First-principles data

| Compound | Symmetry | Theory | n-type Fermi surface complexity factor N$_{v}$*K* from HSE06 | Smallest principal electron effective mass (HSE06) [m_e] | Largest principal electron effective mass (HSE06) [m_e] | Smallest HSE06-calculated vertical energy difference between the electron band and the next band near the CB edge [eV] | Assured n-type complexity factor calculated with the HSE06 hybrid functional | Assured electron DOS mass m$_{de}$ calculated with the HSE06 hybrid functional [m_e] |
|---|---|---|---|---|---|---|---|---|
| Bi$_{3}$AlO$_{6}$ | Cmc2$_{1}$, #36 | HSE | 2.4 | 1.00 | 3.41 | 0.28 | 1.8 | 2.08 |